CrSnSe3 (#148) by r²SCAN+rVV10 → enthalpy of formation -0.5 eV per atom
HgZn2Te3 (#44) by HSE06 hybrid DFT → enthalpy of formation -0.5 eV per atom
SrNi5As3 (Cmcm) by r2SCAN meta-GGA → enthalpy of formation -0.6 eV per atom
CaMnSnO4 (#74) by r²SCAN+U → enthalpy of formation -2.4 eV per atom
LaSbO4 (P21/c), no spin by r2SCAN meta-GGA → enthalpy of formation -2.4 eV per atom
α-KGdW2O8 by r²SCAN+U → enthalpy of formation -2.7 eV per atom
LiMn16O32 (#6) by r²SCAN+U → enthalpy of formation -1.9 eV per atom
In2Sn3Bi2 (#58) by r²SCAN+rVV10 → enthalpy of formation 0.1 eV per atom
Ba5Ti2N6 (#2) by HSE06+D3 → enthalpy of formation -1.2 eV per atom
Ce3SbSe2 (#164) by r2SCAN meta-GGA → enthalpy of formation -1.9 eV per atom
La2Cu2Sn (#65) by r2SCAN meta-GGA → enthalpy of formation -0.5 eV per atom
In2BiSe (#14) by r²SCAN+rVV10 → enthalpy of formation -0.2 eV per atom
calcium-ferrite-type NaFeSnO4 by r²SCAN+U → enthalpy of formation -1.9 eV per atom
ordered Mg0.5Cd0.5GeAs2 (#82) by r²SCAN+rVV10 → enthalpy of formation -0.2 eV per atom
Rb2WO4 (#12) by r²SCAN+rVV10 → enthalpy of formation -2.4 eV per atom
CuNb2CS2 (#156) by r2SCAN meta-GGA → enthalpy of formation -0.9 eV per atom
Mg2NiWO6 (R3) by r²SCAN+U+rVV10 → enthalpy of formation -2.4 eV per atom
Zr3BiTe (#11) by r²SCAN+rVV10 → enthalpy of formation -0.7 eV per atom
Li8SiO6 (#185) by r²SCAN+rVV10 → enthalpy of formation -2.4 eV per atom
Ag6MnCl12 (#148) by r²SCAN+rVV10 → enthalpy of formation -0.8 eV per atom
Sr2Hf3O8 (#12) by PBE0 → enthalpy of formation -3.5 eV per atom
beta-TaON (P21/c) by r²SCAN+rVV10 → enthalpy of formation -2.2 eV per atom
zinc-blende GaN (#216) by r²SCAN+rVV10 → enthalpy of formation -0.7 eV per atom [experiment: GaN (P63mc): formation enthalpy = -37.7 kcal/mol (N2 equilibrium pressure)]
Li2ZrN2 (#164) by rev-vdW-DF2 → enthalpy of formation -1.3 eV per atom